Simulation summary

Within LAK on r²SCAN geometries, an In atom (bonded to 4 O; 3.60 Å from the defect) at an O vacancy (charge 0; the missing O was bonded to 4 In; nearest metals In at 1.9 Å, In at 2.0 Å, In at 2.4 Å, In at 2.5 Å and In at 3.6 Å) in amorphous In₂O₃ (a-In₂O₃) (remark: such values missed their lab check, which had only other elements; a learned potential made the glass; it may ionize in a larger cell) is found to have a ¹¹⁵In quadrupolar coupling constant C_Q of 259 MHz.
An Al dopant on a Ga site adjacent to a Fe dopant on a Ga site in β-gallium(III) oxide (charge 0, spin 5/2, on the Ga site with 6 O at a mean 2.00 Å and the Ga site with 6 O at a mean 2.00 Å, about C1 symmetry, nucleus: O with 1 Ga at 1.84 Å, 1 Al at 1.89 Å and 1 Fe at 1.96 Å, 1.96 Å from the atom with the most spin) was studied in HSE06, where its principal component of A(¹⁷O) with the smallest absolute value equals -8.88 MHz, its ¹⁷O principal hyperfine coupling constant (middle by magnitude) equals -11.7 MHz, its largest-magnitude principal value of the ¹⁷O hyperfine tensor equals -18.1 MHz and its core correction A1c to the ¹⁷O Fermi-contact hyperfine coupling equals 3.70 MHz.